Calculated properties

Compound & Symmetry & System & Method & Remark & Result \\
\hline
free-standing (110) film of 12 cation layers cut from zinc blende (F-43m) AlN & - & pristine surface, indexed using lattice parameters 4.4, 4.4 and 4.4 Å & LDA on r2SCAN+rVV10 geometries & not checked against measurements & surface energy (mean of both faces) 2.6 J/m²; ΔE vs. bulk WZ (P63mc) 408.4 meV per cation; energy of the crystal that it was cut from relative to the bulk wurtzite (P63mc) phase 45.3 meV per cation; magnitude of the vacuum-level step across the film 0.00 eV \\
Ca-Ti co-doped wurtzite GaN with 25% Ca and 25% Ti on the cation sites & - & 0 GPa, Ga$_{24}$Ca$_{12}$Ti$_{12}$N$_{48}$ quasirandom supercell, single configuration & DFT (PBEsol) & the same calculation in r2SCAN+rVV10 missed its lab check & in-plane optical dielectric constant (perpendicular to c) 6.67; electronic contribution-only relative permittivity ε$_{∞}$,33, 3 ∥ c 6.75 \\
Mo segregated at the Σ5 (310)[001] symmetric tilt grain boundary in fcc Ir & - & 1 solute atom per 0.94 nm² & r2SCAN meta-GGA & this method missed its lab check & segregation energy at the most stable site, relative to a substitutional site in bulk Ir (negative = favorable segregation) -0.28 eV \\
gaseous HfCl(OMe)3⁺ & - & doublet, cation of: chlorotrimethoxohafnium & ωB97X-D3(BJ) & - & maximum O-Hf-O angle 116 deg \\
β-silicon nitride & - & C$_{Si}$–V$_{N}$ complex, charge 0, spin 1/2, on the N site with 3 Si at a mean 1.73 Å, about Cs symmetry, nucleus: N with 1 C at 1.45 Å and 2 Si at 1.76 Å, 1.45 Å from the atom with the most spin & r2SCAN on HSE06 geometries & the sign means little, as η is near 1 & ¹⁴N nuclear quadrupole coupling constant -3.20 MHz \\
the Si vacancy on Si-terminated B20 RhSi(111) & - & ideal cut, lowest-energy termination & PBEsol + transition-state theory with r2SCAN vibrations & the same calculation in r2SCAN missed its lab check on pure metals' adatoms; this ideal face wouldn't be stable in equilibrium & log10 of the defect diffusion coefficient in cm²/s at 300 °C -12.3; log10 of the surface mass-transport diffusivity δD (cm³/s) at 100 °C, stoichiometric crystal -32.3; log10 of the surface mass-transport diffusivity δD (cm³/s) at 300 °C, stoichiometric crystal -24.7; log10 of the surface mass-transport diffusivity δD (cm³/s) at 400 °C, stoichiometric crystal -22.6 \\
monoclinic gallium oxide & - & point defect N$_{O}$, charge 0, spin 1/2, on the O site with 3 Ga at a mean 1.87 Å, about Cs symmetry, nucleus: O with 3 Ga at 1.84 to 1.95 Å, 2.95 Å from the atom with the most spin & PBEsol on HSE06 geometries & - & isotropic ¹⁷O HFCC -2.84 MHz; anisotropic ¹⁷O hyperfine coupling constant b (A∥ = a + 2b) -6.26 MHz; C$_{Q}$(¹⁷O) 5.98 MHz; Voronoi spin population of the atom 0.037 electrons \\
amorphous mixed oxide of indium, gallium and zinc in the atomic proportions 4:2:3 & - & Ga atom (with a share of the trapped electrons; neighbours O at 1.85, 1.96 and 1.98 Å; nearest metal Zn at 2.46 Å; 2.91 Å from the defect) at an O vacancy holding one H (charge -1; as H on metal; the missing O was bonded to 2 In and 1 Ga; nearest metals In at 1.9 Å, In at 2.1 Å, Ga at 2.9 Å, In at 3.1 Å and Ga at 3.2 Å) & LAK ΔSCF on r2SCAN geometries & not checked against measurements; a learned potential made the glass; it may ionize in a larger cell; metals trap two of the electrons, and in HSE06 such forms are almost never as stable as charge +1; includes a lasting rearrangement of the glass; without the cell's charged background, about 0.2 eV higher per unit of positive charge & Ga 2p binding energy relative to the average for gallium in the defect-free film -0.58 eV \\
interstitial C at the Σ11 (113)[1-10] symmetric tilt grain boundary in fluorite CoSi2 & - & one solute atom per 0.94 nm² & DFT (PBEsol) & not checked against measurements; the fracture surfaces are metastable & solute-induced change in the work of separation per solute atom in the Rice-Wang model, solute staying where cleavage leaves it (negative = embrittling) 0.38 eV \\
monoclinic ordered In$_{0.125}$Al$_{0.875}$N & No. 8 & point defect B$_{i}$, alloy with ordered site occupancies & HSE06 hybrid DFT & a lower state may be missing; this method missed its lab check on levels & PL FWHM (300 K, hole capture, initial charge +2) 0.79 eV \\
Hf$_{0.5}$Zr$_{0.5}$O$_{2}$, polar orthorhombic phase (Pca21) & - & (001)-oriented film at +1% epitaxial strain, biaxial, one Hf$_{16}$Zr$_{16}$O$_{64}$ special quasirandom structure, uniform switching through the Pbcm phase, oxygen ions passing through the cation planes & HSE06 on r2SCAN+rVV10 geometries & - & calculated band gap (at the transition state) 5.6 eV \\
amorphous indium-zinc oxide (1:2 In:Zn) & - & In atom (bonded to 5 O at 2.11 to 2.19 Å), no defects, quench #1 & HSE06 on r2SCAN geometries & such values missed their lab check, which had only other elements; a learned potential made the glass & C_Q(¹¹⁵In) 221 MHz \\
OH⁻ formation from W(OH)$_{2}$ by gas-phase DEA with loss of neutral W(OH) & - & - & PBE0-D3(BJ)//ωB97X-D3(BJ) & not checked against measurements; a ground state's spin is unsure & thermodynamic energy threshold E$_{thr}$ at 0 K 3.72 eV \\
the gas-phase reaction WCl5 + SiH3NHSiH3 → W(N(SiH3)2)Cl4 + HCl & - & second reactant: a molecular model of an imide bridge; surface modeled: silicon nitride & transition-state theory with Eckart tunneling on PBE0-D3(BJ)//ωB97X-D3(BJ) (ωB97X-V for some structures) & not checked against measurements; strong spin-orbit coupling is left out & log10 of the high-pressure-limit rate constant (cm³ molecule⁻¹ s⁻¹) at 100 °C -18.5; log10 of the high-pressure-limit rate constant (cm³ molecule⁻¹ s⁻¹) at 200 °C -17.9; log10 of the high-pressure-limit rate constant (cm³ molecule⁻¹ s⁻¹) at 300 °C -17.4; log10 of the high-pressure-limit rate constant (cm³ molecule⁻¹ s⁻¹) at 400 °C -17.0 \\
W(110) (clean surface) & - & reaction Hf(NMe2)4 → C8H23HfN4* + H* (by C-H scission; Hf(NMe2)4 = tetrakis(dimethylamido)hafnium) at a full inhibitor layer of hexamethyldisilazane (bound by SiMe3(NHSiMe3) → Si2C6H18N* + ½ H2; 2.0 per nm²), 1.48 nm² slab cell, gas phase at 10 Pa & transition-state theory on r2SCAN+rVV10 & not checked against measurements; an unconfirmed saddle; the inhibitors move aside, over an unknown barrier; with estimated vibrations & log10 of the frequency factor for reaction of the adsorbed molecule in s⁻¹ at 250 °C 8.5; log10 of the forward rate constant from the adsorbed state (s⁻¹) at 250 °C -3.1 \\
amorphous indium-gallium oxide (1:2 In:Ga) & - & Ga atom (bonded to 5 O; 2.93 Å from the defect) at interstitial H (charge -1; as a hydroxyl; nearest metals Ga at 2.5 Å, In at 2.6 Å, Ga at 2.6 Å, In at 2.8 Å and Ga at 2.9 Å) & r2SCAN meta-GGA & such values missed their lab check; a learned potential made the glass; metals trap two of the electrons, and in HSE06 such forms are almost never as stable as charge +1; includes a lasting rearrangement of the glass & nuclear quadrupole coupling constant C_Q of ⁷¹Ga 19.6 MHz; electric field gradient asymmetry parameter 0.83 \\